First-principles data

We ran optB88-vdW on a K2LiGaAs2(110) slab [Cmce] (4.8-Å-thick slab) (remark: doubtful: it includes the strain energy of another functional's geometry) and found that its surface energy is 0.52 J/m².